Simulation summary

HSE gives double perovskite Sr<sub>2</sub>ScNbO<sub>6</sub> (space group #14) a calculated least direct gap of 4.61 eV.

r²SCAN gives Y<sub>2</sub>Zn<sub>3</sub> (space group #71) a shear modulus of 33 GPa and a Young's modulus of 85 GPa.

r2SCAN+rVV10 predicts that Ba<sub>4</sub>Zr<sub>3</sub>O<sub>10</sub> (space group #139) has a net moment of 0.00 μB/atom.

r²SCAN predicts that Cu<sub>2</sub>BeGeSe<sub>4</sub> (space group #121) has a bulk modulus of 72 GPa.